First-principles data

Compound; Symmetry; System; Method; Remark; Result
BN; F-43m; Mn on B's site, charge +1, spin 1/2, about D2d symmetry, nucleus: B with 4 N at 1.55 to 1.57 Å, 4.44 Å from the atom with the most spin, mean of 4 alike; r2SCAN on HSE06 geometries; in a test radical the isotropic part was over 25% off the all-electron value; "isotropic ¹¹B hyperfine coupling a 0.42 MHz; axial ¹¹B hyperfine coupling b (A∥ = a + 2b) 0.28 MHz"
4H-SiC; P63mc; B on C's site next to Ge on Si's site, 4H polytype, charge 0, spin 1/2, on the hexagonal site of Si and the quasi-cubic site of C, about C1 symmetry, nucleus: B with 3 Si at 1.91 to 1.98 Å and 1 Ge at 2.01 Å, part of the defect and with the most spin; DD-PBE0 on HSE06 geometries; -; "isotropic ¹¹B hyperfine coupling a 9.42 MHz; axial ¹¹B hyperfine coupling b (A∥ = a + 2b) 20.4 MHz; quadrupole coupling eQVzz/h of ¹¹B 1.99 MHz; net spin on the atom (in its Voronoi cell) 0.287 electrons"